Computed values

O-deficient orthorhombic Pca2_1 ZrO2 with uncompensated vacancies on 1.56% of the O sites, (111) film at 0% biaxial strain, Zr32O63 cell, single domain, axis 1 the long one and 3 along the polarization as counted from fluorite by r2SCAN+rVV10 (remark: not checked against measurements) => d33,f along the film normal -2.26 pm/V
w-Al0.75Sc0.25N:B with B at 8.33% of cation sites, (0001) film at 0% biaxial strain, one quasi-random Al32Sc12B4N48 cell, single domain by PBEsol (remark: the same calculation in r2SCAN+rVV10 missed its lab check) => d33,f along the film normal 10.82 pm/V
wurtzite AlN with B on 16.7% of the cation sites, (0001) film at +2% biaxial strain, one quasi-random Al40B8N48 cell, single domain by r2SCAN (remark: the same calculation in r2SCAN+rVV10 missed its lab check) => d33,f along the film normal 5.02 pm/V
w-GaN:La with La at 16.7% of cation sites, (0001) film at 0% biaxial strain, one quasi-random Ga40La8N48 cell, single domain by r2SCAN (remark: the same calculation in r2SCAN+rVV10 missed its lab check) => d33,f along the film normal 2.98 pm/V
w-Al0.75Sc0.25N:La with La at 8.33% of cation sites, (0001) film at -3% biaxial strain, one quasi-random Al32Sc12La4N48 cell, single domain by r2SCAN+rVV10 (remark: this method missed its lab check) => d33,f along the film normal 6.23 pm/V
Zn/Hf co-substituted wurtzite GaN with cation-site fractions of 8.33% Zn and 8.33% Hf, (0001) film at -2% biaxial strain, one quasi-random Ga40Zn4Hf4N48 cell, single domain by LDA (remark: the same calculation in r2SCAN+rVV10 missed its lab check) => d33,f along the film normal 2.12 pm/V
polar orthorhombic (Pca21) ZrO2 with Lu on 6.25% of the cation sites and compensating vacancies on 1.56% of the O sites, (111) film at +2% biaxial strain, one quasi-random Zr30Lu2O63 cell, single domain, axis 1 the long one and 3 along the polarization as counted from fluorite by r2SCAN (remark: not checked against measurements) => d33,f along the film normal 1.43 pm/V
polar orthorhombic (Pca21) HfO2 with Sr on 6.25% of the cation sites and compensating vacancies on 3.12% of the O sites, (111) film at -2% biaxial strain, one quasi-random Hf30Sr2O62 cell, single domain, axis 1 the long one and 3 along the polarization as counted from fluorite by LDA (remark: not checked against measurements) => d33,f along the film normal -5.63 pm/V
w-AlN:La with La at 8.33% of cation sites, (0001) film at -3% biaxial strain, one quasi-random Al44La4N48 cell, single domain by r2SCAN+rVV10 (remark: this method missed its lab check) => d33,f along the film normal 2.55 pm/V
polar orthorhombic (Pca21) Hf0.5Zr0.5O2 with Ca on 6.25% of the cation sites and compensating vacancies on 3.12% of the O sites, (001) film at 0% biaxial strain, one quasi-random Hf15Zr15Ca2O62 cell, single domain, axis 1 the long one and 3 along the polarization as counted from fluorite by PBEsol (remark: not checked against measurements) => d33,f along the film normal -3.08 pm/V
polar orthorhombic (Pca21) Hf0.5Zr0.5O2 with Ca on 3.12% of the cation sites and compensating vacancies on 1.56% of the O sites, (001) film at -2% biaxial strain, one quasi-random Zr16Hf15CaO63 cell, single domain, axis 1 the long one and 3 along the polarization as counted from fluorite by r2SCAN+rVV10 (remark: not checked against measurements; functionals disagree widely) => d33,f along the film normal -1.96 pm/V
Zn/Hf co-substituted wurtzite AlN with cation-site fractions of 8.33% Zn and 8.33% Hf, (0001) film at +2% biaxial strain, one quasi-random Al40Zn4Hf4N48 cell, single domain by r2SCAN+rVV10 (remark: this method missed its lab check) => d33,f along the film normal 8.30 pm/V
wurtzite GaN with Sc on 33.3% of the cation sites, (0001) film at -2% biaxial strain, one quasi-random Ga32Sc16N48 cell, single domain by r2SCAN+rVV10 (remark: this method missed its lab check) => d33,f along the film normal 3.85 pm/V
HfO2:Ti (Pca2₁, Ti on 6.25% of cation sites), (001) film at +1% biaxial strain, one quasi-random Hf30Ti2O64 cell, single domain, axis 1 the long one and 3 along the polarization as counted from fluorite by LDA (remark: not checked against measurements) => d33,f along the film normal -5.12 pm/V
wurtzite AlN with silicon substituted on 6.25% of cation sites and a compensating cation-vacancy concentration of 2.08% of cation sites, (0001) film at +3% biaxial strain, one quasi-random Al44Si3N48 cell, single domain by r2SCAN (remark: the same calculation in r2SCAN+rVV10 missed its lab check) => d33,f along the film normal 7.23 pm/V
polar orthorhombic (Pca21) ZrO2 with Ba on 3.12% of the cation sites and compensating vacancies on 1.56% of the O sites, (111) film at +2% biaxial strain, one quasi-random Zr31BaO63 cell, single domain, axis 1 the long one and 3 along the polarization as counted from fluorite by PBEsol (remark: not checked against measurements) => d33,f along the film normal -1.30 pm/V
wurtzite GaN with In on 33.3% of the cation sites, (0001) film at -2% biaxial strain, one quasi-random Ga32In16N48 cell, single domain by PBEsol (remark: the same calculation in r2SCAN+rVV10 missed its lab check) => d33,f along the film normal 1.91 pm/V
w-AlN:Sc with Sc at 25% of cation sites, (0001) film at -1% biaxial strain, one quasi-random Al36Sc12N48 cell, single domain by r2SCAN (remark: not checked against measurements) => d33,f along the film normal 6.79 pm/V
polar orthorhombic (Pca21) Hf0.5Zr0.5O2 with Sc on 6.25% of the cation sites and compensating vacancies on 1.56% of the O sites, (111) film at +2% biaxial strain, one quasi-random Hf15Zr15Sc2O63 cell, single domain, axis 1 the long one and 3 along the polarization as counted from fluorite by r2SCAN+rVV10 (remark: not checked against measurements) => d33,f along the film normal 0.24 pm/V
w-GaN:La with La at 8.33% of cation sites, (0001) film at -2% biaxial strain, one quasi-random Ga44La4N48 cell, single domain by LDA (remark: the same calculation in r2SCAN+rVV10 missed its lab check) => d33,f along the film normal 1.99 pm/V
wurtzite AlN with Zr on 6.25% of the cation sites and compensating vacancies on 2.08% of the cation sites, (0001) film at +1% biaxial strain, one quasi-random Al44Zr3N48 cell, single domain by r2SCAN+rVV10 (remark: this method missed its lab check) => d33,f along the film normal 7.65 pm/V
w-GaN:B with B at 8.33% of cation sites, (0001) film at -2% biaxial strain, one quasi-random Ga44B4N48 cell, single domain by PBEsol (remark: the same calculation in r2SCAN+rVV10 missed its lab check) => d33,f along the film normal 0.75 pm/V
polar orthorhombic (Pca21) ZrO2 with Ti on 12.5% of the cation sites, (001) film at +2% biaxial strain, one quasi-random Zr28Ti4O64 cell, single domain, axis 1 the long one and 3 along the polarization as counted from fluorite by PBEsol (remark: not checked against measurements) => d33,f along the film normal -13.04 pm/V
polar orthorhombic (Pca21) HfO2 with In on 6.25% of the cation sites and compensating vacancies on 1.56% of the O sites, (001) film at -2% biaxial strain, one quasi-random Hf30In2O63 cell, single domain, axis 1 the long one and 3 along the polarization as counted from fluorite by PBEsol (remark: not checked against measurements) => d33,f along the film normal -1.45 pm/V
polar orthorhombic (Pca21) HfO2 with Ca on 6.25% of the cation sites and compensating vacancies on 3.12% of the O sites, (001) film at +2% biaxial strain, one quasi-random Hf30Ca2O62 cell, single domain, axis 1 the long one and 3 along the polarization as counted from fluorite by r2SCAN+rVV10 (remark: not checked against measurements) => d33,f along the film normal -5.16 pm/V
polar orthorhombic (Pca21) Hf0.5Zr0.5O2 with Sb on 12.5% of the cation sites and compensating vacancies on 3.12% of the O sites, stress-free, one quasi-random Hf14Zr14Sb4O62 cell, single domain, axis 1 the long one and 3 along the polarization as counted from fluorite by r2SCAN (remark: not checked against measurements; functionals disagree widely) => effective piezoelectric coefficient d33,f of a clamped film along c -18.63 pm/V
Hf0.5Zr0.5O2:Si (Pca2₁, Si on 6.25% of cation sites), stress-free, one quasi-random Hf15Zr15Si2O64 cell, single domain, axis 1 the long one and 3 along the polarization as counted from fluorite by PBEsol (remark: not checked against measurements) => effective piezoelectric coefficient d33,f of a clamped film along c -4.88 pm/V
wurtzite ZnO, (0001) film at +1% biaxial strain, single domain by r2SCAN+rVV10 (remark: not checked against measurements; may be wrong, to judge by measurements) => d33,f along the film normal 7.26 pm/V
ZrO2 in the polar orthorhombic (Pca2₁) phase with anion-site N (3.12%) and compensating vacancies on 1.56% of the O sites, (001) film at -2% biaxial strain, Zr32O61N2 cell, single domain, axis 1 the long one and 3 along the polarization as counted from fluorite by PBEsol (remark: not checked against measurements; functionals disagree widely) => d33,f along the film normal -1.37 pm/V
w-ZnO:Mg with Mg at 33.3% of cation sites, (0001) film at +2% biaxial strain, one quasi-random Zn32Mg16O48 cell, single domain by PBEsol (remark: the same calculation in r2SCAN+rVV10 missed its lab check) => d33,f along the film normal 12.39 pm/V
wurtzite AlN with In on 33.3% of the cation sites, (0001) film at +2% biaxial strain, one quasi-random Al32In16N48 cell, single domain by r2SCAN (remark: the same calculation in r2SCAN+rVV10 missed its lab check) => d33,f along the film normal 5.62 pm/V
polar orthorhombic (Pca21) Hf0.5Zr0.5O2 with Y on 12.5% of the cation sites and compensating vacancies on 3.12% of the O sites, (111) film at -2% biaxial strain, one quasi-random Hf14Zr14Y4O62 cell, single domain, axis 1 the long one and 3 along the polarization as counted from fluorite by r2SCAN (remark: not checked against measurements) => d33,f along the film normal -2.57 pm/V